| Formula | Case | Method | Remark | Result |
|---|---|---|---|---|
| α-cristobalite SiO2(101) with 4.9 Si-H per nm² | reaction Si-H* + Ru(PhEt)(Et-chd) → Si-Ru(Et-chd)(PhEt·H)* (Ru(PhEt)(Et-chd) = (1-ethyl-1,4-cyclohexadiene)(ethylbenzene)ruthenium), 1.63 nm² cell, gas at 10 Pa | transition-state theory on optB88-vdW//r2SCAN+rVV10 | r2SCAN+rVV10 missed its lab check on sticking probabilities; a lower path may exist; with estimated vibrations | log10 of the rate constant from the adsorbed state in s⁻¹ at 250 °C -1.6 |
| OH-terminated amorphous HfO2 (6.7 OH nm⁻²) | reaction HfCl4 → HfCl3* + Cl* at a full inhibitor layer of butyltrihydroxysilane (bound by Si(nBu)(OH)3 + OH* → SiC4H11O3* + H2O; 4.2 per nm²), less one molecule per cell,, lateral cell area 1.19 nm², under 10 Pa of gas | transition-state theory on rev-vdW-DF2//r2SCAN+rVV10 | not checked against measurements; from a constrained structure, not a true saddle; one patch of a glass that a learned potential made; the inhibitors move aside, over an unknown barrier; the reference layer relaxed to a lower form; the top may be a constrained point on the way into the layer; with estimated vibrations | log10 of the rate constant from the adsorbed state in s⁻¹ at 250 °C 4.8 |
| bare W(110) | reaction MoCl5 → MoCl5* (between the inhibitors) at a full inhibitor layer of C6H6 (bound by C6H6 → C6H5* + ½ H2; 2.7 per nm²), 1.48 nm² cell, gas at 10 Pa | transition-state theory on rev-vdW-DF2//r2SCAN+rVV10 | not checked against measurements; each molecule is taken to wait as the bound ion; from a constrained structure, not a true saddle; the adsorbed precursor is ionized, so this holds only at about one per cell; the inhibitors move aside, over an unknown barrier; the top may be a constrained point on the way into the layer; the top may be too high; with estimated vibrations | log10 of the rate constant from the adsorbed state in s⁻¹ at 400 °C 2.0 |
| pristine (100) surface of TiN | reaction TiCl4 → TiCl4* (between the inhibitors) at a full inhibitor layer of acetylacetone (enol) (bound by Hacac → C5H7O2* + ½ H2; 3.4 per nm²), less one molecule per cell,, lateral cell area 1.78 nm², under 10 Pa of gas | transition-state theory on optB88-vdW//r2SCAN+rVV10 | not checked against measurements; from a constrained structure, not a true saddle; the adsorbed precursor is ionized, so this holds only at about one per cell; the top may be a constrained point on the way into the layer; with estimated vibrations | log10 of the rate constant from the adsorbed state in s⁻¹ at 250 °C 10.4 |
| bare Ru(0001) | reaction [C7H5O2]* + Ru(tmm)(CO)3 → [C7H5O2]Ru(tmm)(CO)2* + CO (Ru(tmm)(CO)3 = tricarbonyl(trimethylenemethane)ruthenium) at a full inhibitor layer of benzoic acid (bound by PhCOOH → C7H5O2* + ½ H2; 1.9 per nm²), 1.57 nm² cell, gas at 10 Pa | transition-state theory on optB88-vdW//r2SCAN+rVV10 | not checked against measurements; an unconfirmed saddle; with estimated vibrations | log10 of the rate constant from the adsorbed state in s⁻¹ at 250 °C -3.6 |
| bare Cu(111) | reaction Al(iBu)3 → Al(iBu)2* + iBu* (Al(iBu)3 = triisobutylaluminium) at a full inhibitor layer of aniline (bound by aniline → C6H6N* + ½ H2; 5.4 per nm²), less one molecule per cell,, 1.48 nm² cell, gas at 10 Pa | transition-state theory on optB88-vdW//r2SCAN+rVV10 | not checked against measurements; a surface atom is drawn up, over an unknown barrier; from a constrained structure, not a true saddle; with estimated vibrations | log10 of the rate constant from the adsorbed state in s⁻¹ at 250 °C -7.3 |
| hydroxylated hexagonal La2O3(0001), with 10.0 OH per nm² | reaction [C4H9S]* + MoO2Cl2 → Cl* + [C4H9S]MoO2Cl at a full inhibitor layer of butanethiol (bound by BuSH + OH* → C4H9S* + H2O; 5.8 per nm²), less one molecule per cell,, 1.20 nm² cell, gas at 10 Pa | transition-state theory on HSE06-D3(BJ)//r2SCAN+rVV10 | not checked against measurements; from a constrained structure, not a true saddle; other bonds change too; the products lie above the transition state; the slab has a lower form; the surface has many forms, and lower ones may exist; with estimated vibrations | log10 of the rate constant from the adsorbed state in s⁻¹ at 400 °C 11.5; lg of the reactive collision probability at the surface at 400 °C -1.1 |
| β-Si3N4(0001) with 6.0 Cl and 6.0 NH per nm² | reaction N-H* + HfCl4 → N-HfCl3* + HCl, 1.50 nm² cell, gas at 10 Pa | transition-state theory on optB88-vdW//r2SCAN+rVV10 | r2SCAN+rVV10 missed its lab check on sticking probabilities; a lower path may exist; with estimated vibrations | log10 of the rate constant from the adsorbed state in s⁻¹ at 250 °C -22.5 |